Computed values

## La18InSn4VO36 in P3
r2SCAN results
density ρ: 5.94 g/cm³
energy above the convex hull of competing phases: 123 meV/atom
cohesive energy Ec: 6.38 eV per atom

## orthorhombic Y3InSe6 in Pnnm, no. 58
HSE06 results
calculated band gap: 1.45 eV

## monoclinic K3GePo3 in C2/c, no. 15
r2SCAN+rVV10 results
ΔHf: -0.78 eV per atom

## MgNiO3 in P-31c
r2SCAN+rVV10 results
magnetic moment per atom: 0.00 Bohr magnetons per atom

## tetragonal Fe3NiAl4 in P4/mmm, no. 123, neutral V_Fe defect, Fe-rich
r2SCAN results
formation energy: 1.16 eV

## H2Si2O3 in R3m
r2SCAN+D4 results
magnetic moment per atom: 0.00 Bohr magnetons per atom

## In2SeS2 in R-3m
r2SCAN results
ΔHf: -0.70 eV per atom

## tetragonal Nb3O4N2 in I4/mcm, no. 140, (100) slab
r2SCAN results
remark: perhaps lowered by a distortion
surface energy per unit area: 0.45 J/m2

## orthorhombic BeZn2Si3As6 in Fdd2, no. 43, (010) slab
the study of adsorption in HSE06 (starting from r2SCAN's structures) results
hybrid-DFT (HSE06) adsorption energy for *H: -0.28 eV

## trigonal MgNi2Si2 in P-3m1, no. 164
HSE06 results
calculated band gap: 0.00 eV

## triclinic YFe15InSi15O48 in P1, no. 1
r2SCAN+U results
density ρ: 4.14 g/cm³
energy above the convex hull of competing phases: 23 meV/atom

## half-Heusler MnIrSn
r2SCAN results
shear modulus G: 46 GPa
E: 124 GPa

## CaTa2O6 in Pnma, interstitial H
the study of a defect (r2SCAN, against HSE06's band edges) results
E_f(defect) at EF = (EV + EC)/2 for the most favorable chemical potentials: -0.26 eV

## KMnS2 in I-42d
r2SCAN results
mean atomic volume: 23.9 Å3/atom

## orthorhombic Mo2SeS3 in Pnma, no. 62, (001) slab
r2SCAN results
IP: 5.66 eV

## monoclinic ScHf5S8 in Cm, no. 8, (11-1) slab, slab: large
the study of adsorption in BEEF-vdW (on RPBE's structures) results
standard deviation of the hydrogen adsorption energy over the BEEF-vdW ensemble: 0.13 eV

## Mn3Rh2Ir2 in I4/mmm, (001) surface, slab: large
r2SCAN results
Ead of N using r²SCAN: -0.86 eV
Ead of O using r²SCAN: 0.21 eV
E_ads(N) − E_ads(O) (r2SCAN): -1.07 eV

## monoclinic Na3PtO4 in P2/c, no. 13
r2SCANh results
calculated band gap: 0.96 eV

## orthorhombic Hg2CdTe2S in Cmc21, no. 36, (310) slab
r2SCAN+rVV10 results
surface energy per unit area: 0.28 J/m2

## cubic Ga3AlP4 in P-43m, no. 215
the study of doping limits (r2SCAN, against HSE06's band edges) results
p-type pinning level E_pin − E_VBM: -0.38 eV
upper limit of the Fermi level under n-type doping, measured down from the CBM: -0.29 eV
larger of the n-type and p-type doping limits: -0.29 eV

## orthorhombic Be3TeSe2 in Imm2, no. 44, (100) slab
r2SCAN+rVV10 results
surface energy per unit area: 0.61 J/m2

## tetragonal CoAsO4 in I41md, no. 109
r2SCAN+U results
density ρ: 6.12 g/cm³

## orthorhombic Si7Se4S10 in Ibam, no. 72
r2SCAN+rVV10 results
ΔHf: -0.67 eV per atom

## Hf3V2N6 in R-3m, (0001) surface
PBEsol results
surface energy per unit area: 0.96 J/m2